Computed values

[DD-PBE0 on HSE06 geometries] h-BN (No. 194), B_N-B_N, at the measured lattice, charge -1, spin 1/2, about Cs symmetry, nucleus: B with 1 N at 1.38 Å and 2 B at 1.56 Å, 1.56 Å from the atom with the most spin: isotropic ¹¹B hyperfine coupling constant = -13.9 MHz, A_dip(¹¹B) (A∥ = A_iso + 2A_dip) = 6.72 MHz, boron-11 quadrupole coupling constant (QCC) = -3.47 MHz, site spin magnetisation (Voronoi-cell integration) = 0.026 electrons
[LDA] perovskite BaTiO₃ supercell of 8 formula units with 1 Ti replaced by Ga and 1 H added interstitially, lowest arrangement found, stress-free, space group P1, pseudocubic axes a ≤ b ≤ c, single domain at 0 K and fixed strain (remark: the same calculation in r2SCAN+rVV10 missed its lab check; the cell is polar, so this may be a frozen ferroelectric's response): secant permittivity along a between ±1 MV/cm = 149, ΔP_a at E = 1 MV/cm (stiffer polarity) = 12.44 μC/cm², a-axis stored energy density U at 1 MV/cm for the stiffer polarity = 5.44 J/cm³, ΔP_a at E = 1 MV/cm (softer polarity) = 13.74 μC/cm², W_st (1 MV/cm, E ∥ a, softer sense) = 4.33 J/cm³
[ωB97M-V//ωB97X-D3(BJ)] the gas-phase dissociation Fe(CO)3(PF3)⁻ → Fe(CO)3 + PF3⁻ (remark: not checked against measurements): 0 K dissociation energy = 3.86 eV
[ωB97M-V//ωB97X-D3(BJ)] gas-phase dissociative electron attachment e⁻ + La(NH2)(NMe2)2 → La(NMe2)2 + NH2⁻ (remark: not checked against measurements): E_th (thermochemical, 0 K) = 3.39 eV
[HSE06] hexagonal MoTe₂, Li_Mo (remark: a charge may not be stable): (-/2-) CTL above the VBM = 0.91 eV, (-/2-) CTL below the CBM = 0.30 eV, (2-/3-) CTL above the VBM = 1.06 eV, (2-/3-) CTL below the CBM = 0.14 eV
[optB88-vdW//rev-vdW-DF2] elementary step SiH₂Cl₂* → SiHCl₂* + H* on the Si termination of tetragonal WSi₂(112) at 14.5 nm⁻² O precoverage, 1.24 nm² cell (remark: not checked against measurements; the surface itself rearranges; it may split as it lands; the layer rearranges into a higher form than its reference, and a lower one may exist; an adsorbed state may be short-lived; the layer rearranges into a lower form than its reference; the layer has a lower arrangement that the search missed; may include a further rebuilding of the surface): surface reaction energy ΔE, each adsorbate in its own cell = 0.69 eV
[r2SCAN+rVV10] otherwise clean 2×2-reconstructed GaAs(111)A, reaction AsH2C(CH3)3(g) + Cl* → AsHC(CH3)3* + HCl(g) (exchange with a surface group; the molecule's H atom bonds to the surface group's Cl atom, and the rest of the molecule stays on the surface) at a surface Ga atom, a neighbouring As bears H, 1.66 nm² cell: change in activation energy on including ZPE, with the adsorbed state as the initial state = -0.05 eV, zero-point correction to E_TS, with the separated reactants as the zero of energy = -0.04 eV, ZPE contribution to the adsorption energy of the precursor state before reaction = 0.02 eV, ΔZPE of reaction (separated reactants → separated products) = -0.06 eV
[r2SCAN] ordered Hf₀.₅Zr₀.₅O₂ (No. 7), Hᵢ-C_O, on the O site with 1 Hf + 2 Zr neighbours at a mean 2.11 Å, net spin 0 μB at charge +1 and 1 μB at charge 0 (remark: a lower electronic state was found; one charge is never the lowest (negative U); such values missed their lab check): Franck–Condon relaxation energy in charge state +1 after a vertical transition from charge state 0 = 2.16 eV
[PBEsol ΔSCF on HSE06 geometries] commensurately strained Al₀.₂₅Ga₀.₇₅N on (0001) GaN, Ga atom (bonded to 3 N at 1.88 Å and 1 H at 1.95 Å; bonded to the added H; 4.3 Å into the GaN from the interface at the Ga face (0001) of GaN) at interstitial H (charge +1; 2.4 Å into the GaN from the interface at the Ga face (0001) of GaN) in a stack (remark: atoms' shifts narrowly missed their lab check; one small model of the interface; the alloy is an ordered stand-in): Ga 2p core-level shift relative to the same atom in the defect-free structure = 1.04 eV, initial-state component of the Ga 2p CLS vs. the same atom in the defect-free cell = 1.19 eV, Ga 2p chemical shift due to final-state effects, relative to the same atom in the defect-free system = -0.15 eV
[harmonic transition-state theory on RPBE//rev-vdW-DF2] reaction Rh(EtCp)(cod)* → Rh(cyclo[C(CHCH3)CHCHCHCH])(cod)* + H* on Rh(111) precovered with 5.7 CO per nm², 1.57 nm² cell, cod: 1,5-cyclooctadiene (remark: any barrier to entering the layer is left out; may be too fast, as any rise to the separated fragments isn't counted): log10(reaction probability per collision from the gas) at 300 °C, site blocking by the layer ignored = -9.5
[r2SCAN] amorphous Ga-Zn oxide (Ga:Zn = 1:2), O atom (bonded to 2 Ga and 1 Zn; 2.76 Å from the defect) at an O vacancy (charge +2; the missing O was bonded to 1 Ga and 3 Zn; nearest metals Ga at 1.8 Å, Zn at 2.2 Å, Zn at 2.3 Å, Zn at 2.3 Å and Zn at 3.1 Å) (remark: such values missed their lab check; a learned potential made the glass): nuclear quadrupole coupling constant C_Q of ¹⁷O = 4.92 MHz, η_Q = 0.71
[rev-vdW-DF2] decomposition of chemisorbed or physisorbed HfNBr₃ to surface-bound HfNBr₂ and Br on Hf/N-terminated HfN(100) (remark: this method missed its lab check): reaction barrier measured from the adsorbed reactant = 0.46 eV
[r2SCAN+rVV10] one Cd atom on free-standing monolayer 1H-MoTe2 with O in place of one Te of the upper face, where it lands from above (remark: this method missed its lab check): height above the mid-plane of the sheet = 3.65 Å
[RPBE//r2SCAN+rVV10] a-SiO₂ with 4.1 OH/nm², etch step (*O)2SiF2 + HF(g) → (*O)SiF3 + *OH (HF breaking the Si-O back bond, with a neighbouring group of the surface as the proton's relay), at a site where one Si atom starts bonded to F at 1.58, F at 1.58, O at 1.59, O at 1.61 Å, 1.45 nm² cell (remark: r2SCAN+rVV10 missed its lab check on barriers; one patch of a glass that a learned potential made; one site of one small amorphous model; the surface is metastable, as it has a lower form): activation barrier in the reverse direction = 2.13 eV
[LC-ωPBE-D3(BJ)/SMD//B3LYP-D4] Si–N bond cleavage in the silicon nitride cluster model Si(OH)₃-NHSi(OH)₃ by two HF molecules in aqueous solution, 3 further explicit waters, etchant at 1 mol/L, its parts already together, associative path (remark: this method missed its lab check; ωB97M-V's Si-N barriers are far below those from measured etch rates): Gibbs free energy of activation ΔG‡ at 25 °C for the greatest climb from the reactants or any previously reached minimum = 37.8 kJ mol⁻¹, log₁₀(k_TST/s⁻¹) per bond (25 °C, [preassociated etchant] = 1 M) = 6.2
[r2SCAN molecular dynamics] GaSb (F-43m), recoiling Sb atom, bonded to 4 Ga, 144-atom cell at 0 K, kicked along [-0.08 -1 -0.75], 33° from pointing at a bonded neighbour, on a line that passes 0.7 Å from the Sb atom 4.3 Å ahead, one trajectory after a recoil of 17.2 eV: time of maximum E_pot = 233.8 fs, PKA displacement magnitude Δr at maximum E_pot = 3.21 Å, shortest Ga-Ga interatomic distance in the supercell during the trajectory = 2.14 Å, shortest Ga-Sb interatomic distance in the supercell during the trajectory = 2.00 Å, shortest Sb-Sb interatomic distance in the supercell during the trajectory = 2.37 Å
[LAK on r2SCAN geometries] indium gallium oxide (amorphous, 1 In per 2 Ga), O atom (of a hydroxyl; neighbours Ga at 1.95 Å (which has 5 O), Ga at 2.06 Å (5 O), In at 2.39 Å (6 O); H at 0.973 Å; 0.97 Å from the defect) at interstitial H (charge +1; as a hydroxyl; nearest metals Ga at 2.3 Å, Ga at 2.4 Å, In at 2.8 Å, Ga at 3.0 Å and Ga at 3.0 Å) (remark: such values missed their lab check; a learned potential made the glass): nuclear quadrupole coupling constant C_Q of ¹⁷O = 6.49 MHz, η_Q = 0.89
[HSE06 ΔSCF on r2SCAN+rVV10 geometries] hydroxylated monoclinic HfO₂(1̄11) surface (2.3 terminal OH/nm², 2.3 bridging OH/nm²), O atom (in C7H12NOZr; bonded to H and Zr, and to Hf of the surface) of the adsorbed product of the step O-Zr(C5H5)(NMe2)2* + H2O → O-Zr(C5H5)(NMe2)(OH)* + HNMe2 (earlier: ZrCp(NMe2)3 binds at O-H and loses NMe2 as HNMe2), coverage 0.76 per nm² (remark: its lab check passed, but had no case like this; the product may have lower forms): O 1s binding energy (referenced to the vacuum level of the adsorbate-free surface, calibrated to one measured line) = 537.19 eV, O 1s relative binding energy (substrate line set to zero) = 2.00 eV
[HSE06 on r2SCAN geometries] gallium zinc oxide (amorphous, 1 Ga per 1 Zn), O atom (bonded to 2 Ga and 2 Zn; 3.28 Å from the defect) at an O vacancy holding one H (charge +1; as H on metal; the missing O was bonded to 2 Ga and 1 Zn; nearest metals Ga at 1.8 Å, Ga at 1.9 Å, Zn at 2.6 Å, Zn at 2.9 Å and Ga at 3.3 Å) (remark: such values missed their lab check; a learned potential made the glass): nuclear quadrupole coupling constant C_Q of ¹⁷O = -2.52 MHz
[r2SCAN] indium gallium oxide (amorphous, 1 In per 5 Ga), 60 Ga atoms, defect-free, quenched sample 3 (remark: not checked against measurements; a learned potential made the glass): average initial-state Ga 1s binding energy shift of the 39 atoms coordinated by 4 O, relative to the average over all Ga atoms = 0.01 eV, average initial-state Ga 1s binding energy shift of the 20 atoms coordinated by 5 O, relative to the average over all Ga atoms = -0.01 eV
[DD-RSH-CAM + a hydrogenic model with r2SCAN's band mass] GaAlSb2 (P-4m2), B on Sb's site, an ordered alloy (remark: spin-orbit coupling matters here, and is left out): (0/-) CTL above the VBM = 0.02 eV, (0/-) CTL below the CBM = 1.14 eV, (-/2-) CTL above the VBM = 0.09 eV, (-/2-) CTL below the CBM = 1.07 eV
[rev-vdW-DF2] one Sc atom on free-standing monolayer 1H-TaS2 with O in place of one S of the upper face, where it lands from above (remark: the same calculation in r2SCAN+rVV10 missed its lab check): height above the mid-plane of the sheet = 2.42 Å
[r2SCAN on HSE06 geometries] wurtzite GaN (No. 186), Rh_Ga, charge +1, spin 1/2, about C1 symmetry, nucleus: Ga with 4 N at 1.94 to 1.99 Å, 3.24 Å from the atom with the most spin (remark: the isotropic part lacks core polarization; in a test radical the isotropic part was over 25% off the all-electron value): gallium-69 contact hyperfine constant = 31.7 MHz, ⁶⁹Ga anisotropic hyperfine parameter b (A∥ = a + 2b) = 2.61 MHz
[BEEF-vdW on rev-vdW-DF2 geometries] clean Ir(111), ordered monolayer of the carboxylic acid C3H6O2 (R-COOH → RCOO* + ½ H2, R = ethyl), 3.93 molecules per nm², 1 per cell (remark: not checked against measurements; a thicker slab probably binds a little more strongly): SAM formation energy per molecule vs the unfunctionalized surface and gas-phase precursor (negative if exothermic) = -0.57 eV